Q: What does r²SCAN+rVV10 give for MnS6F2 [C2/m] (-2.4% biaxial strain in the (010) plane)?
A: The cell parameter a is 8.723 Å, the length of lattice vector b is 10.69 Å, the c is 3.460 Å, the D$_{calc}$ is 2.937 g/cm³, the mean nearest-neighbour distance is 2.080 Å and the minimum first-shell distance around Mn is 2.137 Å.

Task: estimate the PBEsol result for RePd12 [Im-3].
Answer: softest optical mode frequency at q = 0 (negative if unstable) 80.52 cm-1

Task: estimate the r2SCAN result for AuCuCo$_6$ [P2/m].
Answer: ΔH$_f$ 0.16 eV atom⁻¹

Q: What does PBEsol give for AuNi$_2$Hf$_2$ [P4/mbm] (-2% biaxial strain in the (100) plane)?
A: The calculated VBM–CBM gap is 0.00 eV.